First-principles data

When the band of the antisymmetric C-H stretch of CH3 bonded to Al (8 modes per cell) at the reacting site after the step O-SiMe3* + Al2Me6 → O-Al2Me5* + SiMe4 (earlier: SiMe3(NMe2) binds at O-H and loses NMe2 as HNMe2) on hydroxylated α-cristobalite SiO2(101) (single silanols, 4.9 OH/nm²) (1.6 nm² cell) is calculated with r²SCAN+rVV10 (remark: such values missed their lab check in r2SCAN+rVV10; the product may have lower forms), the harmonic wavenumber of the band's lowest mode is 3063 cm-1, the harmonic wavenumber of the band's highest mode is 3090 cm-1, the harmonic wavenumber (as seen by a field normal to the surface) is 3080 cm-1 and the harmonic wavenumber (as seen by a field parallel to the surface) is 3070 cm-1.